{"formula": "antipolar o-ZrO2 (100) film (Pbca, freestanding, 6 cation layers thick)", "case": "O exchanged for NH on both surfaces at 1 per 27 Å² each, indexed to lattice parameters 10.1, 5.3 and 5.1 Å", "xc": "r2SCAN+rVV10", "remark": "not checked against measurements", "surface stress along the cell's 5.08 Å edge (positive if tensile) [N/m]": 2.68, "surface stress perpendicular to the cell's 5.08 Å edge (positive if tensile) [N/m]": 3.67, "magnitude of the shear surface stress along the cell's 5.08 Å edge [N/m]": 3.77}